Calculated properties

| crystal | symmetry | method | K$_0$ [GPa] |
|---|---|---|---|
| Os$_2$ZnBa$_3$O$_9$ | P$\bar{3}$m1, #164 | DFT-r2SCAN | 157 |
| Al$_5$Co$_4$Si | P3m1, #156 | DFT-r2SCAN | 153 |
| Hf$_9$C$_4$N$_6$ | Cmcm, #63 | DFT-r2SCAN | 242 |
| Ti$_6$N$_7$ | P$\bar{3}$m1, #164 | DFT-r2SCAN | 285 |
| La3Lu3MoSn2 | P-62m | DFT-r2SCAN | 60 |
| TaScC | Imma, #74 | DFT-r2SCAN | 142 |
| Ba$_3$GeO$_5$ | P4/mmm, #123 | DFT-r2SCAN | 97 |
| Cu2Mg11Zn15Te27 | R3m | DFT-r2SCAN | 45 |
| TcYN$_2$ | Pnma, #62 | DFT-r2SCAN | 228 |
| Sn2GeO6 | Pbcn | DFT-r2SCAN | 216 |
| Li3SeF | Pm-3m | DFT-r2SCAN | 51 |
| ReMoO$_6$ | Fm$\bar{3}$m, #225 | DFT-r2SCAN | 248 |
| CrTa16Mo7O48 | Cm | r2SCAN+U | 177 |
| V$_{15}$TlF$_{48}$ | P$\bar{1}$, #2 | r2SCAN+U | 31 |
| TcAu$_7$PbSb$_7$F$_{48}$ | P1, #1 | r2SCAN+rVV10 | 24 |
| Mg2InAl3Te4Se4 | P2 | r2SCAN+rVV10 | 34 |
| MoFeP | P4/nmm | DFT-r2SCAN | 272 |
| Zn$_{15}$SiSe$_6$S$_{10}$ | R3m, #160 | r2SCAN+rVV10 | 70 |
| CuRhSm$_2$ | P2$_1$/m, #11 | DFT-r2SCAN | 78 |
| Lu$_2$SeS$_2$ | Fddd, #70 | r2SCAN+rVV10 | 57 |
| BiAsO4 | P21/c | DFT-r2SCAN | 87 |
| TaAlO$_4$ | I4$_1$md, #109 | DFT-r2SCAN | 238 |
| GaNiLa | Pnma, #62 | DFT-PBEsol | 82 |
| Ag3Sn2Si3P6 | I-43m | r2SCAN+rVV10 | 80 |